Computed values

| crystal | space group | system | experimental value | functional | remark | computed Eg [eV] |
|---|---|---|---|---|---|---|
| AlGa3P2As2 | Cm | - | - | DFT-PBEsol | - | 1.2 |
| MgPbS2 | No. 156 | at 8 GPa | - | GW (G₀W₀@PBEsol) | - | 1.5 |
| CSn | No. 156 | - | - | DFT-r2SCAN | - | 1.0 |
| PbS2Sn | No. 11 | - | PbS2Sn (Pnma): optical gap = 1.05 eV | evGW@r2SCAN | - | 1.1 |
| SnSi3O8 | Cmmm | - | - | GW (G₀W₀@r2SCAN) | - | 6.2 |
| Cu2MnSiSe4 | I-42m | - | - | DFT-PBEsol | doubtful: the gap is so narrow that the bands may be crossed or inverted | 0.1 |
| SScY | No. 129 | - | - | HSE03 | - | 0.0 |
| Ge2Sb2Se5 | No. 8 | +1.5% uniaxial strain along [100] | - | HSEsol | doubtful: the cells may differ in a second way, such as a distortion that only some of them made, so their differences needn't come from the stated change | 0.3 |
| Bi2Si2O7 | C2/m | +1% biaxial strain in the (001) plane | - | DFT-r2SCAN | - | 2.6 |
| Bi2Ge3Te6 | No. 160 | - | Bi2Ge3Te6 (R-3m): band gap = 0.24 eV (0 K) | DFT-r2SCAN | - | 0.0 |
| Pb3Si13 | No. 160 | - | - | DFT-HSE06 | - | 0.0 |
| SiTe2 | No. 205 | +0.8% uniaxial strain along [111] | - | DFT-PBEsol | - | 0.0 |
| BrCsF6 | No. 166 | - | - | DD-r2SCANH | - | 7.8 |
| HfS4Se2Sn2 | No. 12 | - | - | HSEsol | - | 1.2 |
| Se2SnTe2Zr | No. 8 | -3.6% biaxial strain in the (100) plane, other dimensions held | - | HSE06+D3(BJ) | - | 0.0 |
| F2Hf2NbO8V | No. 8 | - | - | DFT-HSE06 | - | 4.8 |